Calculated properties

## K2NiO3 in Immm
r2SCAN+rVV10 results
density: 3.23 g/cm3
energy relative to competing phases: 128 meV/atom
atomization energy per atom: 3.75 eV atom⁻¹
DOS at E_F: 0.26 per eV per atom

## ScTaB3 in Cmcm, nonmagnetic calculation
r²SCAN results
density: 8.24 g/cm3
atomization energy per atom: 7.00 eV atom⁻¹
DOS at E_F: 0.27 per eV per atom